DFT results

According to rev-vdW-DF2, GaCl3 on the Ru(0001) surface covered by one monolayer of H occupying fcc threefold hollows (adsorbed as the whole molecule, 0.99 per square nanometre) has a shortest interfacial Ga-Ru bond, adsorbate Ga to substrate Ru of 2.78 Å.